DFT results

formula & symmetry & case & theory & remark & result \\
\hline
cubic diamond (carbon) & - & Ge-vacancy complex, q = -1, S = 1/2, ~C_2h & PBEsol on HSE06 geometries & not a gapped ground state in this method & integrated spin density summed over all C sites 0.98 electrons; integrated spin density summed over all Ge sites 0.02 electrons \\
β-carborundum & - & substitutional Zn impurity at the Si site, 3C structure, defect charge -1, electron spin 1/2, nearly C3v-symmetric & r2SCAN on HSE06 geometries & - & integrated spin density summed over all C sites 0.89 electrons; integrated spin density summed over all Si sites 0.04 electrons; integrated spin density summed over all Zn sites 0.08 electrons \\
monoclinic zirconium oxide & - & defect pair of a substitutional Sc impurity at the Zr site and a substitutional C impurity at the O site, defect charge +1, spin quantum number 1, O lattice site coordinated to 3 Zr, ⟨d⟩ = 2.09 Å, point symmetry approx. C1 & DD-PBE0 on HSE06 geometries & - & integrated spin density summed over all C sites 1.18 electrons; integrated spin density summed over all O sites 0.51 electrons; integrated spin density summed over all Sc sites 0.08 electrons; integrated spin density summed over all Zr sites 0.23 electrons \\
monoclinic HfO2 & P21/c & C on O's site next to W on Hf's site, charge -2, spin 1, on the O site with 4 Hf at a mean 2.20 Å, about C1 symmetry & hybrid DFT (HSE06) & - & integrated spin density summed over all C sites 0.08 electrons; integrated spin density summed over all Hf sites 0.16 electrons; integrated spin density summed over all O sites 0.36 electrons; integrated spin density summed over all W sites 1.40 electrons \\